DFT (LDA) predicts that polar orthorhombic (Pca21) Hf0.5Zr0.5O2 with Ge on 6.25% of the cation sites and uncompensated vacancies on 1.56% of the O sites (stress-free, one quasi-random Hf15Zr15Ge2O63 cell, uniform polarization reversal with oxygen crossing the cation planes, through Pbcm) (remark: not checked against measurements) has an activation barrier for ferroelectric switching of 141.2 meV per formula unit, a total energy change on polarization reversal with the dopant configuration frozen of 5.4 meV per formula unit and a P_sp (half the switching charge along c) of 71.5 μC cm⁻².

DFT-r2SCAN gives orthorhombic Pca2₁ HfO₂ with Ce on 12.5% of cation sites, the dopants ordered in consecutive neighbouring cation planes perpendicular to the polar phase's a axis (lowest unconstrained ferroelectric switching pathway identified for 32 f.u., Hf₂₈Ce₄O₆₄ supercell, zero external stress) (remark: not checked against measurements) an activation barrier for ferroelectric switching of 59.7 meV per formula unit.

DFT-r2SCAN predicts that Al-substituted polar orthorhombic HfO₂ with Al on 18.8% of cation sites and 4.69% of the O sites vacant to compensate it (σ = 0, Hf₂₆Al₆O₆₁ SQS (one configuration), lowest path found for P reversal of 32 f.u., no constraint on the path) (remark: not checked against measurements; the polar phase is strongly distorted) has an activation barrier for ferroelectric switching of 3.4 meV per formula unit.

r2SCAN+rVV10 gives wurtzite GaN with Nd on 16.7% of the cation sites (stress-free, one quasi-random Ga40Nd8N48 cell, lowest unconstrained path found for polarization reversal in 48 formula units) (remark: not checked against measurements) an activation barrier for ferroelectric switching of 82.9 meV per formula unit.